DFT results

Q: What does TASK give for interstitial O near the interface of amorphous SiO2 on amorphous InGaZnO4 (1.7 Å into the amorphous InGaZnO4 from interface 2, bonded to 1 O at charge +2, bonded to 1 Ga + 1 In + 1 Zn at charge -2) (remark: one site in one model; one charge is only metastable; the glass itself may hold the carrier; not converged with the cell's size; the same calculation in HSE06 missed its lab check)?
A: The (+2/+1) charge transition level above the a-InGaZnO$_4$ VBM is -0.25 eV.

Task: estimate the HISS result for V_O + 2 H near the a-Al$_2$O$_3$/a-InGaZnO$_4$ interface (at a depth of 1.5 Å in amorphous InGaZnO$_4$ from interface 1) (remark: one site in one model; one charge is only metastable; the glass itself may hold the carrier; the passivant doesn't stay bonded at the defect; includes a wider rearrangement of the stack; the same calculation in HSE06 missed its lab check).
Answer: (+4/+3) charge transition level above the a-InGaZnO$_4$ VBM 4.49 eV